Crystal	Space group	Case	Theory	Remark	Result	lab value
PbHgTe2	R3m	sheet, 1 layer	SCAN	doubtful: it includes the strain energy of another functional's geometry	energy of formation -0.11 eV per atom	-
ordered In₀.₅Ga₀.₅P₀.₇₅As₀.₂₅	No. 160	substitutional Pb impurity at the In site (Pb_In) (next to 4 P), 1 out of 8	DFT-PBE	doubtful: it includes the strain energy of another functional's geometry	substitution energy 1.40 eV	-
ordered Sn₀.₅Ge₀.₅Se	No. 26	nanosheet, number of layers: 2	DFT (LDA)	doubtful	ionization potential 5.17 eV	-
ordered Bi₂S₀.₅Se₁.₅Te	No. 12	nanosheet, number of layers: 2	optB86b-vdW	-	electron affinity 5.00 eV	-
CaMgGe	No. 216	-	DFT-PBE	-	energy of formation -0.50 eV per atom	-
face-centered cubic barium	-	(111) surface plane, 10.7 Å thin film	MS2	-	work function 2.39 eV	Ba (Im-3m): work function 2.51 eV (average of reported values)
PtSn₄	No. 68	(110) surface plane, 5.6 Å thin film	DFT-PBE	-	density of states within about 0.2 eV of the Fermi level 0.400 states/eV per atom	-
BiSb₃Te₆	No. 8	neutral Te antisite on the Sb site (Te_Sb) (site 2 of 3), 30-atom supercell, referenced to the pure elements	PBEsol+D3(BJ)	doubtful: it includes the strain energy of another functional's geometry	defect formation energy 0.71 eV	-
Nb₂MoCN₂	No. 187	-	rev-vdW-DF2	-	density of states within about 0.2 eV of the Fermi level 0.314 states/eV per atom	-
ordered RbO₃I₀.₅Br₀.₅	No. 160	-	PBEsol+D3(BJ)	-	energy of formation -1.06 eV per atom	-
AgCuIn2Te4	I-4	Ti substituting for In (site 1 of 2), 1 in 8	rev-vdW-DF2+U	-	net spin moment of the cell 0.924 μB; largest spin moment on one atom 0.744 μB	-
rock-salt titanium nitride	No. 225	(001) surface plane, 16.8 Å thin film	DFT-PBEsol	-	work function 3.00 eV	TiN (Fm-3m): work function 3.74 eV (approximate value)
TiW	Cmmm	(010) surface, 6.8 Å film	DFT-PBEsol	-	work function 4.78 eV	-
ordered Si₀.₅Ge₀.₅	No. 166	-	SevenNet-0 (machine-learned potential)	-	energy of formation -0.02 eV per atom	-
ordered Hf₀.₄Ti₀.₆N	No. 139	substitutional O impurity at the N site (O_N) (next to 6 Ti), 10% O doping	PW91	-	density of states within about 0.4 eV of the Fermi level 0.383 states/eV per atom	-
ordered Sn₀.₇₅Ge₀.₂₅O₂	No. 10	neutral Li interstitial (Liᵢ), 24-atom supercell, referenced to the pure elements	DFT-PBE	-	defect formation energy -1.24 eV	-
HfTa₂C₃	No. 10	-	PET-OMat-S (machine-learned potential)	-	energy of formation -0.79 eV per atom	-
ordered HfGe₀.₅Si₀.₅O₄	No. 82	-	DFT-PBEsol	-	elastic constant C44 83.68 GPa; highest zone-centre vibration of the computed cell 850.3 cm⁻¹; Poisson's ratio (Hill average) 0.315; longitudinal speed of sound in a polycrystal 6.850 km/s; transverse speed of sound in a polycrystal 3.560 km/s; elastic Debye temperature 552.3 K	-
CaF2-type nickel disilicide	-	substitutional Fe impurity at the Ni site (Fe_Ni), 1 out of 8	DFT-PBE	doubtful: it includes the strain energy of another functional's geometry	substitution energy -0.53 eV	-
zinc-blende mercury selenide	-	(110) surface plane, 10.9 Å thin film	DFT-r2SCAN	-	mean distance to the nearest neighbour 2.632 Å; distance between the film's outermost nuclei 9.140 Å; shortest distance between two atoms 2.612 Å	-
NbMo	No. 65	(010) surface plane, 13.8 Å thin film	WC	doubtful: it includes the strain energy of another functional's geometry	surface energy 2.71 J/m²	-
Ti3PdSi4	Pm	Bi substituting for Si (site 4 of 4), 12.5% Bi	optB88-vdW	-	density of states within about 0.4 eV of the Fermi level 0.601 states/eV per atom	-
HfTaC2	P4/mmm	O substituting for C (next to 2 Hf and 4 Ta), 1 in 16	DFT (LDA)	-	density of states within about 0.4 eV of the Fermi level 0.257 states/eV per atom	-
Pb2ZrTiO6	Amm2	-	DFT-PBE	-	elastic Debye temperature 247.5 K	-
MoGeSi	No. 107	(110) surface plane, 11.4 Å thin film	DFT-PBE	-	work function 4.30 eV	-
cristobalite-type germanium dioxide	No. 92	(001) surface plane, 9.1 Å thin film	DFT-PBEsol	-	electron affinity 6.07 eV	-
InCu3O2	R-3m	N substituting for O, 1 in 8	DFT-PBEsol	-	substitution energy 2.36 eV	-
InGaO₃	No. 148	(0001) surface plane, 19.1 Å thin film	HSE06@PBE	-	calculated smallest direct gap 3.071 eV	bulk InGaO3 (β-Ga2O3 type, C2/m): band gap 3.3 eV (approximate)
YNi₂B₂C (yttrium nickel borocarbide)	No. 139	(100) surface plane, 5.3 Å thin film	DFT-PBE	-	density of states within about 0.2 eV of the Fermi level 0.513 states/eV per atom	-
ordered MoS₀.₅SeTe₀.₅	No. 156	neutral Se antisite on the S site (Se_S), 24-site supercell	PBE+D3(BJ)	-	mean outward shift of the defect site's first shell of neighbours 0.028 Å; largest shift of a host atom 0.028 Å	-
CsFeS₂	No. 44	substitutional N impurity at the S site (N_S) (6-fold site), 1 out of 16	DFT-r2SCAN	-	lattice constant a 7.172 Å; lattice constant b 11.95 Å; lattice constant c 5.413 Å; mean distance from the doped site to its 2 nearest neighbours 1.758 Å; change in volume per atom -2.129 %	-
half-Heusler ZrPdSn	-	substitutional In impurity at the Sn site (In_Sn), 1 out of 8	PET-OMAD-S (machine-learned potential)	-	substitution energy 0.82 eV	-